Simulation summary

Calculations on CuTaTe₂ (space group P2₁/m, No. 11) with r2SCAN+rVV10 yield a volumetric mass density of 9.25 g cm⁻³, a formation energy ΔEcp relative to the most competing phases of 171 meV/atom, a cohesive energy (E_coh) of 4.53 eV per atom and a D(EF) of 0.27 per eV per atom.